At the ωB97M-V/SMD//B3LYP-D4 level, the aqueous-phase reaction of F⁻ with Si(GeH3)3-H (SiGe cluster model) that breaks the Si-H bond (with 3 extra explicit water molecules and 1 M etchant, via an associative route) (remark: this method missed its lab check) shows an electronic complexation energy (reactant complex minus separated reactants) of -25.1 kJ/mol, an electronic energy of the first transition state (Si-F bond formation) relative to the separated reactants of 8.3 kJ/mol, a relative electronic energy of the adduct intermediate (separated reactants set to zero) of -11.4 kJ/mol, a TS2 electronic energy referenced to the free reactants (Si-H bond-breaking and H-transfer step) of 72.3 kJ/mol and an electronic energy of the exit-channel complex relative to the separated-reactant asymptote of -48.9 kJ/mol.
At the r²SCAN+rVV10 level, initially bare α-MoO3(010), after replacing 7.0 O per nm² by 2 F each (1.29 nm² cell) (remark: a rebuilt layer, which a real surface needn't reach; from a provisional projection; the slab may be too thin) shows an average ICOHP per intact Mo–O backbond prior to modification, for raised surface Mo coordinated to 3 added F of -2.73 eV and an average ICOHP of the intact Mo–O back bonds after modification for a lifted surface Mo atom bonded to 3 added F of -9.25 eV.
According to r²SCAN-D4//ωB97X-D3(BJ), the polar dissociation of an isolated Ir(SiH3)(CO)3 molecule to Ir(CO)3⁻ and SiH3⁺ by electron impact (remark: not checked against measurements) has a thermodynamic threshold energy at 0 K of 8.57 eV.
At the optB88-vdW//r²SCAN+rVV10 level, the reaction Mo(PhEt)2 → Mo(PhEt)* + PhEt (Mo(PhEt)2 = bis(ethylbenzene)molybdenum) on amorphous Si3N4 with 4.3 NH2 and 4.3 NH per nm² (1.16 nm² cell) (remark: r2SCAN+rVV10 missed its lab check on barriers; a lower path may exist; crowded by its periodic images; from a constrained structure, not a true saddle; its edge-sharing tetrahedra may be unusually reactive; one patch of a glass that a learned potential made; the slab has a lower form) shows an activation barrier relative to the adsorbed state of 1.74 eV.
According to harmonic transition-state theory on r²SCAN+rVV10//rev-vdW-DF2, the reaction CH3C(C)CHC(CH2)CH3* + O* → CH3C(C)CHC(CH)CH3* + OH* on the Ru(0001) surface (remark: the same calculation in rev-vdW-DF2 missed its lab check on barriers) has a base-10 logarithm of the per-site forward rate constant in s⁻¹ at 200 °C and unit coverages of -2.7, a base-10 logarithm of the per-site forward rate constant in s⁻¹ at 300 °C and unit coverages of 0.1, a base-10 logarithm of the per-site forward rate constant in s⁻¹ at 400 °C and unit coverages of 2.1 and a log10 of the backward rate constant in site⁻¹ s⁻¹ at 300 °C and unit coverages of 1.1.
According to r²SCAN ΔSCF on r²SCAN+rVV10 geometries, a surface O atom (bonded to 2 Al, and to Hf of the adsorbate; accepting an H bond from O; level with the adsorbate-free surface's top heavy atom) beside the adsorbed product of the step O-H* + HfCl4 → O-HfCl3* + HCl on hydroxylated α-Al2O3(0001), with 15.3 bridging OH per nm² (coverage 0.73 per nm²) (remark: its lab check passed, but had no case like this; the product may have lower forms) has a binding energy Eb of the oxygen 1s level with respect to the vacuum level of the surface without adsorbates (calibrated to one measured line) of 534.13 eV, a ΔBE(O 1s) vs. the substrate peak of -0.11 eV, an initial-state O 1s chemical shift referenced to the substrate signal of 0.09 eV and a core-hole screening contribution to the O 1s BE shift relative to the substrate signal of -0.20 eV.
According to r²SCAN+rVV10, wurtzite Al0.67Sc0.33N with 4.17% Gd on the cation sublattice (zero stress, single Al30Sc16Gd2N48 SQS, homogeneous polarization switching via the nonpolar h-BN-like phase) (remark: not checked against measurements) has a polarization switching barrier of 98.3 meV per formula unit and an end-point energy difference of the switching path (final minus initial) at fixed dopant arrangement of 2.2 meV per formula unit.
According to RPBE on rescaled r²SCAN geometries, one Br atom captured by the Ni monovacancy in NiAl (Pm-3m, no. 221) (remark: not checked against measurements; the small cell strains the interstitial, raising its energy) has a common logarithm of the vacancy content per matrix atom that puts half of the Br in Br–vacancy complexes at 100 °C of -48.1, a common logarithm of the vacancy content per matrix atom that puts half of the Br in Br–vacancy complexes at 400 °C of -26.6 and a common logarithm of the vacancy content per matrix atom that puts half of the Br in Br–vacancy complexes at 800 °C of -16.7.